r2SCAN+rVV10 run on a 6-layer stack of BN in Ab Bc Ca Ab Bc Ab stacking, sites lettered from the bottom, anions in capitals (remark: not checked against measurements) finished: interlayer binding energy per interface = 21.70 meV Å⁻²
rev-vdW-DF2 run on AbA-BcB-CbC-stacked WSe₂/MoSe₂/WSe₂ heterotrilayer (bottom layer first), sites lettered from the bottom, anions in capitals, strained to a common lattice (remark: not checked against measurements; sensitive to the choice of valence shells) finished: interlayer binding energy per interface = 22.83 meV Å⁻²
optB86b-vdW run on a bilayer of WSiGeN4 (N-Si-N-W-N-Ge-N from the bottom) sliding from AbBcBbA BaAcAaB to AbBcBbA CbBaBbC stacking, sites lettered from the bottom, anions in capitals (remark: not checked against measurements; this method probably binds layers somewhat too strongly) finished: interlayer binding energy (in AbBcBbA BaAcAaB stacking) = 29.36 meV/Å², sliding barrier (out of AbBcBbA BaAcAaB stacking) = 41.30 meV per unit cell, sliding barrier per area (out of AbBcBbA BaAcAaB stacking) = 5.453 meV/Å², sliding barrier (out of AbBcBbA CbBaBbC stacking) = 0.98 meV per unit cell